[r2SCAN] CuP [Cmcm]: Re(ε) at 633 nm = 2.5, ε″(633 nm) = 8.2
[r2SCAN] GaNi3Y3 [Cmcm]: Re(ε) at 633 nm = -2.8, ε″(633 nm) = 17
[r2SCAN] NiPdZn2 [P4/mmm]: Re(ε) at 633 nm = -6.8, ε″(633 nm) = 15
[r2SCAN] YAuIn3 [I4mm]: Re(ε) at 633 nm = -3.7, ε″(633 nm) = 30
[r2SCAN] Hf2TiInN [P4/mmm]: Re(ε) at 633 nm = 7.0, ε″(633 nm) = 17
[r²SCAN+rVV10] Sn3MgSe4 [R-3m]: Re(ε) at 633 nm = 27, ε″(633 nm) = 22
[r2SCAN] Ti2Cu2Au [P4/mbm]: Re(ε) at 633 nm = 3.1, ε″(633 nm) = 26
[r2SCAN] Au4Cu3Pd [P4/mmm]: Re(ε) at 633 nm = -11, ε″(633 nm) = 11
[r2SCAN] Al4Mo2Y [I4/mmm]: Re(ε) at 633 nm = 0.19, ε″(633 nm) = 18
[r²SCAN+rVV10] 4Ha-niobium diselenide: Re(ε) at 633 nm = 11, ε″(633 nm) = 5.7
[r2SCAN] AlNi6B3 [Cmc2_1]: Re(ε) at 633 nm = -0.91, ε″(633 nm) = 18
[r2SCAN] Mg2Ca3 [P4/mbm]: Re(ε) at 633 nm = -10, ε″(633 nm) = 3.4
[r2SCAN] Al5InCaBa4 [P-6m2]: Re(ε) at 633 nm = -1.0, ε″(633 nm) = 17
[r2SCAN] IrNi2W [Pmmn]: Re(ε) at 633 nm = 12, ε″(633 nm) = 41
[r2SCAN] Sr3Mg2Sn4 [C2/m]: Re(ε) at 633 nm = 13, ε″(633 nm) = 22
[r2SCAN] Mg5SrSi3 [Cmcm]: Re(ε) at 633 nm = 24, ε″(633 nm) = 22